Calculated properties

crystal  space group  method  remark  formation energy [eV per atom]
Ti2CuAl5  P4/mmm  hybrid DFT (HSE06)  doubtful: it includes the strain energy of another functional's geometry  -0.26
ScPt2Pb  Fm-3m  RPA@PBEsol  doubtful: it includes the strain energy of another functional's geometry  -0.71
HfZr2WN4  Pmm2  MS-B86bl  doubtful: it includes the strain energy of another functional's geometry  -1.15
KMg4As3  R-3m  hybrid DFT (HSE06)  -  -0.75